CsTaS$_{3}$ (cesium tantalum sulfide) (space group P2$_{1}$2$_{1}$2$_{1}$)
functional: HSE06
calculated bandgap: 1.17 eV

La3AgSiS7 (space group P63)
functional: HSE06
calculated bandgap: 2.79 eV

LiMnH$_{2}$ (lithium manganese hydride) (space group R$\bar{3}$m)
functional: r2SCAN
V/N: 8.1 Å³/atom

Ta3RhB4 (space group C2/m)
functional: PBE
calculated density: 13.05 g cm⁻³
formation energy ΔE$_{cp}$ relative to the most competing phases: 24 meV per atom
cohesion energy: 7.59 eV atom⁻¹
total DOS at the Fermi energy: 0.42 per eV per atom